Computed values

r2SCAN meta-GGA gives FrClF4 (space group No. 15) a formation energy of -1.53 eV atom⁻¹.